First-principles data

[r²SCAN] CaLaNi8C2 (P6/mmm): lightness in the CIE L*a*b* color space = 80, color coordinate a* = -1, b* coordinate in CIELAB colour space = 3, CIELAB chroma C* = 3
[r²SCAN shifted to the HSE06 gap] NaScB2O5 (#14): principal refractive index at 589 nm (axis inclined 4° to c) = 1.64, refractive index (589 nm, nearly ⊥ bc plane) = 1.69, refractive index n_b at 589 nm = 1.72